DFT results

formula	space group	case	functional	remark	result
monoclinic HfO2	P21/c	Ir on Hf's site, net spin 1 μB at charge -4 and 0 μB at charge -5, in a metastable form at charge -5	HISS	one charge is never the lowest (negative U); an unsure charge correction; such values missed their lab check	vertical optical transition energy for electron ionization at q = -5 1.88 eV
baddeleyite (zirconium(IV) oxide)	-	sulfur-on-oxygen substitution, on the O site with 3 Zr neighbours at a mean 2.09 Å, net spin 0 μB at charge 0 and 1 μB at charge -1	HISS	such values missed their lab check	vertical optical transition energy for electron ionization at q = -1 1.21 eV